Simulation summary

At the HSE06 with r2SCAN's spin-orbit shift level, PtSe2 on SnS shows a calculated energy gap of SnS of 2.13 eV and a calculated energy gap of PtSe2 of 1.74 eV.

At the HSE06 with r2SCAN's spin-orbit shift level, a CaFI/WTeSe heterobilayer shows a calculated energy gap of WTeSe of 1.49 eV and a calculated energy gap of CaFI of 5.25 eV.

At the HSE06 with r2SCAN's spin-orbit shift level, an InOCl/In2Se3-oct heterobilayer shows a calculated energy gap of In2Se3-oct of 1.50 eV and a calculated energy gap of InOCl of 4.25 eV.

According to HSE06 with r2SCAN's spin-orbit shift, a PtTeS/PdS2 heterobilayer has a calculated energy gap of PdS2 of 2.21 eV and a calculated energy gap of PtTeS of 1.23 eV.